DFT results

DFT-PBEsol predicts that Mg₂InAl₃O₈ in R-3m has a formation energy from the elements of -2.72 eV atom⁻¹.

DFT (LDA) gives Mg₄GaNbO₈ in F-43m (remark: doubtful: it includes the strain energy of another functional's geometry) a formation energy from the elements of -2.89 eV atom⁻¹.

DFT-HSE06 predicts that TaMo₄ in I4/mmm (remark: doubtful: it includes the strain energy of another functional's geometry) has a formation energy from the elements of -0.13 eV atom⁻¹.

optB88-vdW gives thortveitite-type Cd₂V₂O₇ (remark: doubtful: it includes the strain energy of another functional's geometry) a formation energy from the elements of -2.25 eV atom⁻¹.

MACE-MPA-0 (machine-learned potential) gives FeRhSi₂ in P4/mmm a formation energy from the elements of -0.48 eV atom⁻¹.

PET-OMAD-S (machine-learned potential) predicts that WCu₂Al in P4/mmm (remark: doubtful: it relaxed to a cell whose proportions differ from the given one's by over 8%) has a formation energy from the elements of 0.07 eV atom⁻¹.

DFT (LDA) predicts that CsScTe₂ in R-3m (remark: doubtful: it includes the strain energy of another functional's geometry) has a formation energy from the elements of -1.25 eV atom⁻¹.

DFT-HSE06 predicts that Pd₅ZnP in P4/mmm has a formation energy from the elements of -0.66 eV atom⁻¹.